Computed values

According to r2SCAN, the (110) facet of orthorhombic Ge1 O4 Si1 (space group C222_1, no. 20) (thickness t = 5.0 Å) has a ⟨dNN⟩ of 1.650 angstrom, a distance between the top and bottom atomic planes of the slab of 2.337 angstrom and a minimum atomic pair distance r_min of 1.615 angstrom.
According to PBEsol, the (001) facet of orthorhombic O2 Sr1 Zn1 (space group Pnma, no. 62) (thickness t = 5.6 Å) has a ⟨dNN⟩ of 2.004 angstrom, a distance between the top and bottom atomic planes of the slab of 4.511 angstrom and a minimum atomic pair distance r_min of 1.862 angstrom.
According to LDA, a (100)-oriented film of P1 W1 (thickness ≈ 11 Å, N substituted for the outermost P) has a ⟨dNN⟩ of 2.264 angstrom, a thickness d from the bottommost to the topmost atom of 10.48 angstrom and a nearest-neighbour separation between a substitutional atom and the host film of 1.927 angstrom.
At the r2SCAN level, the (010) surface of Al3NPSb (space group Cm) (5.4 Å film) shows a ⟨dNN⟩ of 2.078 angstrom, a distance between the top and bottom atomic planes of the slab of 4.785 angstrom and a minimum atomic pair distance r_min of 1.804 angstrom.
According to PBE, a (100) film of LaGaAl (about 13 Å thick (on the ordered crystal's own axes), with Zn for the outermost Al) has a ⟨dNN⟩ of 2.849 angstrom, a thickness d from the bottommost to the topmost atom of 10.89 angstrom and a nearest-neighbour separation between a substitutional atom and the host film of 2.637 angstrom.
According to LDA, the (110) facet of tetragonal Co1 Fe2 Ni1 (space group P4/mmm, no. 123) (thickness t = 5.1 Å) has a ⟨dNN⟩ of 2.392 angstrom, a distance between the top and bottom atomic planes of the slab of 3.454 angstrom and a minimum atomic pair distance r_min of 2.383 angstrom.
According to PBE, the (11-20) surface of LaY (space group R3m) (3.7 Å film) has a ⟨dNN⟩ of 3.436 angstrom, a distance between the top and bottom atomic planes of the slab of 2.232 angstrom and a minimum atomic pair distance r_min of 3.355 angstrom.
At the PBEsol level, the (100) facet of tetragonal Cu1 P1 Si1 Zr1 (space group P4/nmm, no. 129) (thickness t = 7.1 Å) shows a ⟨dNN⟩ of 2.412 angstrom, a distance between the top and bottom atomic planes of the slab of 5.612 angstrom and a minimum atomic pair distance r_min of 2.250 angstrom.
According to PBE, the (001) surface of perovskite BaZrS3 (space group Pnma) (14.1 Å film) has a ⟨dNN⟩ of 2.596 angstrom, a distance between the top and bottom atomic planes of the slab of 13.33 angstrom and a minimum atomic pair distance r_min of 2.357 angstrom.
According to PBEsol, the (0001) facet of trigonal Ga3 Pt2 (space group P-3m1, no. 164) (thickness t = 15.6 Å) has a ⟨dNN⟩ of 2.559 angstrom, a distance between the top and bottom atomic planes of the slab of 14.06 angstrom and a minimum atomic pair distance r_min of 2.493 angstrom.
According to r2SCAN, the (11-20) surface of NaCrSe2 (space group R-3m) (5.6 Å film) has a ⟨dNN⟩ of 2.587 angstrom, a distance between the top and bottom atomic planes of the slab of 4.247 angstrom and a minimum atomic pair distance r_min of 2.440 angstrom.
At the PBEsol level, the (001) facet of orthorhombic Ta1 W2 (space group Fmmm, no. 69) (thickness t = 13.5 Å) shows a ⟨dNN⟩ of 2.711 angstrom, a distance between the top and bottom atomic planes of the slab of 11.17 angstrom and a minimum atomic pair distance r_min of 2.697 angstrom.
At the PBEsol level, the (100) surface of ScTaAl2 (space group Pmn21) (7.6 Å film) shows a ⟨dNN⟩ of 2.731 angstrom, a distance between the top and bottom atomic planes of the slab of 6.657 angstrom and a minimum atomic pair distance r_min of 2.645 angstrom.
At the PBEsol level, the (11-20) facet of trigonal C1 Ge5 Si2 (space group P3m1, no. 156) (thickness t = 5.7 Å) shows a ⟨dNN⟩ of 2.238 angstrom, a distance between the top and bottom atomic planes of the slab of 4.724 angstrom and a minimum atomic pair distance r_min of 1.600 angstrom.
At the LDA level, the (001) facet of rock-salt NaF (space group Fm-3m, no. 225) (thickness t = 9.0 Å) shows a ⟨dNN⟩ of 2.245 angstrom, a distance between the top and bottom atomic planes of the slab of 6.764 angstrom and a minimum atomic pair distance r_min of 2.242 angstrom.
At the PBE level, the (11-20) facet of rhombohedral Ag1 Au1 (space group R-3m, no. 166) (thickness t = 4.4 Å) shows a ⟨dNN⟩ of 2.884 angstrom, a distance between the top and bottom atomic planes of the slab of 2.873 angstrom and a minimum atomic pair distance r_min of 2.865 angstrom.